DFT-HSE06 predicts that GaScBi$_2$O$_6$ [R3] has a magnetic moment of 0.0 μ_B/atom.

DFT-r2SCAN gives Cr$_2$SeS [C222] a magnetic moment of 2.0 μ_B/atom.

DFT-r2SCAN predicts that Ta$_2$Ti$_2$O [C2/m] has a magnetic moment of 0.0 μ_B/atom.

DFT-r2SCAN predicts that Be$_4$CuSc [F$\bar{4}$3m] has a magnetic moment of 0.0 μ_B/atom.

r²SCAN+rVV10 gives LiKO$_2$ [P6$_3$/mmc] a magnetic moment of 0.0 μ_B/atom.

r²SCAN+rVV10 gives cesium hexabromoniobate(V) [F$\bar{4}$3m] a magnetic moment of 0.0 μ_B/atom.

DFT-r2SCAN predicts that AlPbF$_5$ [P2$_1$/m] has a magnetic moment of 0.0 μ_B/atom.

DFT-r2SCAN gives Pd2Sn [Pnma] a magnetic moment of 0.0 μ_B/atom.